Computed values

crystal & symmetry & system & functional & remark & result & measured \\
\hline
Sc4InN5 & I4/m & neutral N vacancy (next to 1 In and 5 Sc), 30-atom cell, from the pure elements & BLYP & doubtful: it includes the strain energy of another functional's geometry & formation energy 3.34 eV & - \\
Hf₂ZrMoC₄ & No. 12 & - & PET-OMat-S (machine-learned potential) & - & formation energy -0.73 eV/atom & - \\
2H-Ag & - & - & DFT-r2SCAN & - & density of states within about 0.2 eV of the Fermi level 0.274 states/eV per atom; mean Fermi velocity 13.94 10⁵ m/s & - \\
ordered Cd₀.₂₅Zn₀.₇₅O & No. 156 & - & DFT-PBEsol & - & volume 12.7 Å³/atom & - \\
α-PbF2 & Pnma & (010) surface, 9.6 Å film & HSE06@PBE & - & calculated smallest direct gap 5.572 eV & bulk PbF2 (CaF2 type, Fm-3m): band gap 5.0 eV (approximate) \\
GaY₂N₃ & No. 156 & neutral vacancy on the Y sublattice (V_{Y}) (site 1 of 4), 36-site supercell & DFT-PBEsol & - & net spin moment of the cell 2.978 μB; largest spin moment on one atom 0.452 μB & - \\
SnGeSeTe & No. 26 & 2D slab, 3-layer-thick film & DFT-PBE & doubtful & electron affinity 3.47 eV & - \\
TaNbCo₃Ga & No. 187 & - & DFT-PBE & - & volume 13.3 Å³/atom & - \\
Mg3Au & P63/mmc & (0001) surface, 17.0 Å film & r2SCAN+rVV10 & - & work function 3.40 eV & - \\
HfO2 & P42/nmc & (100) surface, 12.4 Å film & DFT-PBE & - & electron affinity 1.77 eV & HfO2 (phase not stated): electron affinity 2.5 eV \\
LaFeO₃ & No. 167 & Cd-for-La substitution (Cd_{La}), 25% Cd substitution & DFT-PBEsol & - & lattice constant a 5.386 Å; lattice constant c 13.08 Å; mean distance from the doped site to its 9 nearest neighbours 2.582 Å; change in volume per atom -2.103 % & - \\
La₃ScGe₃ & No. 187 & (112̄0) surface plane, d_slab = 11.7 Å & DFT-PBE & - & work function 3.07 eV & - \\